First-principles data

formula, symmetry, system, functional, remark, result
a-SiCN:H with 39 at.% H (modeled as Si₃₆N₂₂C₂₈H₅₄), -, "reaction Si-N + HCl → Si-Cl + H-N of one molecule with one Si-N bond, at one 1.77 Å bond picked as typical, with the attacked Si bonded to 1 N and 3 C, and the leaving N to 3 Si at angles of 113° and 119° to the bond", PBE0-D3(BJ) on r²SCAN+rVV10 geometries, the same calculation in r2SCAN+rVV10 missed its lab check on reaction energies; the glass is a bond-switching model, "reaction energy (from the free gas and the empty glass, negative if favourable) 0.70 eV"
cyclo[CCCHCHCHCH] adsorbed on Mo/N-terminated β-Mo2N(001), -, -, rev-vdW-DF2, this method missed its lab check, formation energy (against CH4(g) and H2(g)) 5.13 eV
a-InGaZnO₄ (cooling rate 270 K/ps), -, "O atom (neighbours Ga at 1.89 Å (which has 4 O), Ga at 1.97 Å (4 O), In at 2.16 Å (4 O); 2.27 Å from the defect) at an O vacancy (charge +2; the missing O was bonded to 2 In and 1 Ga; nearest metals Ga at 2.1 Å, In at 2.4 Å, In at 2.8 Å, Ga at 3.5 Å and In at 3.8 Å)", HSE06 ΔSCF on r²SCAN geometries, "not checked against measurements; a learned potential made the glass; includes a lasting rearrangement of the glass; without the cell's charged background, about 0.2 eV higher per unit of positive charge", core-level O 1s binding-energy shift (relative to its element's mean in the defect-free film) 1.16 eV
zinc blende ZnTe, -, arsenic dopant on a zinc site (AsZn), hybrid DFT (HSE06), -, "distance from the As atom to its nearest neighbour, Te (charge +1) 2.68 Å; displacement of the As atom from the lattice site (charge +1) 0.13 Å; distance from the As atom to its nearest neighbour, Zn (charge -1) 2.45 Å; displacement of the As atom from the lattice site (charge -1) 0.95 Å; distance from the As atom to its nearest neighbour, Zn (charge -3) 2.39 Å; displacement of the As atom from the lattice site (charge -3) 1.61 Å"
transition state of the gas-phase abstraction reaction between InF₃ and CH₃ to give InF₂ and CH₃F, -, doublet path, ωB97X-D3(BJ), -, magnitude of the imaginary frequency 801 cm-1; In-C distance (additional bond between the two reactants) 3.95 Å; In-C Mayer bond order (additional bond between the two reactants) 0.31; total Hirshfeld charge on the first reactant's atoms -0.16 e; net spin population on the first reactant's atoms 0.46
perovskite SrTiO3 with 1 In for Ti and 1 F for O in 4 formula units, -, "lowest arrangement found, stress-free, space group P1", r²SCAN+rVV10, not checked against measurements, mean bond length of Sr 2.714 Å; shortest bond of Sr 2.521 Å; effective coordination number of Sr 10.1; largest displacement of Sr from its ideal site 0.17 Å; mean bond length of Ti 1.938 Å; shortest bond of Ti 1.807 Å
SiBr₂N(CH₃)₂* → SiBrN(CH₃)₂* + Br* on the Si-terminated tetragonal MoSi₂(112) surface, -, -, rev-vdW-DF2, -, Si-Br distance in the transition state (breaking bond) 2.56 Å; magnitude of the transition state's imaginary frequency (rigid slab) 15 cm-1; net Bader charge on the adsorbate in the transition state -0.54 e; zero-point correction to the forward barrier -0.02 eV
exchange reaction AlCl₃(g) + AlH₃(g) → AlHCl₂(g) + AlH₂Cl(g), -, -, collision theory for hard spheres 5 Å across, "not checked against measurements; no saddle was found, and the real rate may be far lower; the pair may be trapped as a complex", "log10 of an upper bound on the rate constant in cm³ molecule⁻¹ s⁻¹ (100 °C, high-pressure limit) -9.4; log10 of an upper bound on the rate constant in cm³ molecule⁻¹ s⁻¹ (200 °C, high-pressure limit) -9.3; log10 of an upper bound on the rate constant in cm³ molecule⁻¹ s⁻¹ (300 °C, high-pressure limit) -9.3; log10 of an upper bound on the rate constant in cm³ molecule⁻¹ s⁻¹ (400 °C, high-pressure limit) -9.2"
α-cristobalite SiO2(101) with 4.9 single silanols per nm², -, "etch step (*O)3Si(OH) + HF(g) + H2O(g) → (*O)2SiF(OH) + *OH + H2O(g) (HF breaking the Si-O back bond, with H2O as the proton's relay), 1.63 nm² cell", RPBE//r²SCAN+rVV10, r2SCAN+rVV10 missed its lab check on barriers; a better way to the gas may need less, "overall barrier (largest rise from any state to a later one, desorption included) 1.40 eV"
"wz-GaN:Ca,Si with 8.33% Ca and 8.33% Si as percentages of all cation sites", -, "(0001) film at -2% biaxial strain, one quasi-random Ga40Ca4Si4N48 cell, single domain", r²SCAN+rVV10, not checked against measurements, elastic constant C11 350 GPa; elastic constant C12 152 GPa; elastic constant C13 113 GPa; elastic constant C33 383 GPa; elastic constant C44 76 GPa
the gas-phase dissociative ionization e⁻ + Mo(iPrCp) → Mo + iPrCp⁺ (rearranged) + 2 e⁻, -, -, ωB97M-V//ωB97X-D3(BJ), not checked against measurements, thermochemical threshold energy at 0 K 9.33 eV
HfSiO₄ glass, -, "one He atom, at one cell's lowest site, centred 3.04 Å from the nearest atom of the undisturbed glass, closest contact He to O 3.04 Å", PBE0-D3(BJ) on r²SCAN+rVV10 geometries, not checked against measurements; a learned potential made the glass, "solution energy (from the free gas, negative if bound) -0.06 eV"
In-As bond breaking by H2O in the water-solvated InCl₂(H₂O)-AsH₂ cluster model of InAs, -, "3 further explicit waters, in pure water, hydrolysis", ωB97M-V/SMD//B3LYP-D4, "this method missed its lab check; the metal has fewer neighbors than in many solids, so may react far more easily than its film; the metal may hold too few waters; ωB97M-V's barriers on metals are below measured ones", gas-phase electronic part of the Gibbs energy barrier at 25 °C 33.6 kJ/mol; continuum solvation part of the Gibbs energy barrier at 25 °C 16.9 kJ/mol; zero-point part of the Gibbs energy barrier at 25 °C -6.6 kJ/mol; thermal enthalpy part of the Gibbs energy barrier at 25 °C -2.4 kJ/mol; entropic (-TΔS) part of the Gibbs energy barrier at 25 °C 50.6 kJ/mol
bare Co(0001) surface, -, "surface Co atom (bonded to 9 Co, and to Al of the adsorbate; level with the adsorbate-free surface's top heavy atom; one of 3 alike) beside reacted AlMe2Cl (split into CH3Al (on Co), CH3 (on Co) and Cl (on Co)), coverage 1.19 per nm²", RPBE ΔSCF on r²SCAN+rVV10 geometries, "its lab check passed, but had no case like this; other products may be lower; about the mean of a spin-split line", core-level Co 2p3/2 binding-energy shift (relative to the substrate's own line) -0.13 eV
ZnO, P6₃mc, "1/6⟨20-23⟩ partial dislocation, Burgers vector 1/6⟨2-203⟩, line along ⟨11-20⟩, fault plane (0001), lowest core structure found, dipole array with cores 13 Å apart", HSE06 on r²SCAN geometries, not checked against measurements, "line energy (core, elastic and stacking fault parts, mean of the O and Zn cores) 1.226 eV/Å"
Ir, Fm-3m, "free-standing 0.77 nm thick (100) film, 4 atomic layers, with 6.7 H atoms/nm² adsorbed in an ordered layer on the top face, 300 K, current along [001]", PBEsol + non-self-consistent spin-orbit coupling on rescaled r²SCAN geometries, not checked against measurements, ballistic conductance per width 15.4 G₀/nm; ballistic conductance per cross-sectional area 1.55 ×10¹⁵ S/m²; ratio to the bulk's ballistic conductance per area 0.797; ratio to the bulk's conductivity (at the same constant relaxation time) 0.466; ratio to the clean film's ballistic conductance (along the same crystal direction) 0.843